When CaZrO3 (calcium zirconium oxide) in R-3, no. 148 is calculated with r²SCAN, the in-plane strain for the best match to the GaN(0001) substrate without symmetry breaking is 1.2 %, the minimal coincident interface area (MCIA) with GaN(0001) at 2% tolerance is 26 Å², the misfit strain for the best simple symmetry-preserving match to GaN(0001) is 1.2 % and the misfit strain for the best simple lattice match to GaN(0001) is 1.2 %.